First-principles data

r2SCAN gives Ni7Cu [Fm-3m] a magnetization M of 0.58 μ_B/atom. r²SCAN+U predicts that delafossite CuAlO2 [R-3m] has a magnetization M of 0.00 μ_B/atom. r²SCAN+rVV10 gives tetragonal Ti2CaBaO6 [I4mm] a magnetization M of 0.00 μ_B/atom. r2SCAN predicts that trigonal Pt2BaO6 [P-31m] has a magnetization M of 0.00 μ_B/atom.